At the rSCAN level, Ag3AlGa2Se6 (C2) shows a computed band gap Eg of 0.59 eV.
At the MS-PBEl level, Fe3PdP (Pm-3m) shows a computed band gap Eg of 0.00 eV.
According to PBEsol, YRhPtZn (F-43m) has a computed band gap Eg of 0.00 eV.
At the B3LYP level, Hg4ZnSeTe4 (R3m) shows a computed band gap Eg of 0.19 eV.
At the optB88-vdW level, Mg3Zn2STe4 (Cm) (on the lattice of Cd3Zn2STe4) shows a computed band gap Eg of 1.32 eV.
According to LDA, SrAu2P (I-4m2) has a computed band gap Eg of 0.00 eV.
At the HSE06 level, Zr4Ti2O3 (C2/m) shows a computed band gap Eg of 0.00 eV.
At the TASK level, Ag3TiF7 (R3m) (+2% uniaxial strain along [11-20], other dimensions held) shows a computed band gap Eg of 2.81 eV.
At the r2SCAN+SOC level, Cs2RbTlPd2S4 (Cm) shows a computed band gap Eg of 1.34 eV.
According to DD-PBE0, Mg2CdTe3 (Cc) has a computed band gap Eg of 2.86 eV.
At the sX-LDA level, InAsS3 (C2/m) shows a computed band gap Eg of 1.29 eV.
According to SCAN+rVV10, antiperovskite Lu3AlC has a computed band gap Eg of 0.00 eV.
At the HSE06 level, Si7C (Pmm2) (-2.4% uniaxial strain along [100], other dimensions held) shows a computed band gap Eg of 0.00 eV.
At the r2SCAN+rVV10 level, InPS (P21/m) shows a computed band gap Eg of 0.00 eV.
At the HSE06 level, CuScSe2 (I-42d) shows a computed band gap Eg of 2.16 eV.
Measurements on CoB (Pnma) find a band gap of 0 eV (a metal, no gap). According to OFR2, CoB (Pnma) has a computed band gap Eg of 0.00 eV.